crystal	space group	system	functional	remark	result
Al2Se3	P3m1	2D form, 1 layer	HSE06+D3(BJ)	doubtful	electron affinity χ 4.94 eV
ordered Mg0.4Zn0.6S(100) surface	Imm2	3.9 Å film	rMS-RPBEl	doubtful: it includes the strain energy of another functional's geometry	surface energy 0.31 J/m2
ordered WS0.5Te1.5	P-3m1	Nb substitutional on W (Nb_W) (next to 6 Te), 8.33% Nb	vdW-DF2	doubtful	net μ_spin per cell 0.208 μ_B; maximum local spin moment 0.045 μ_B
AgScTe2(11-20) surface	R3m	6.3 Å film	HSE06	-	surface energy 0.40 J/m2